Computed values

Formula, Symmetry, System, Method, V/N [Å3/atom]
rhombohedral ordered Si3.5Ge1.5C2, R3m, at 0.5 GPa, rev-vdW-DF2, 14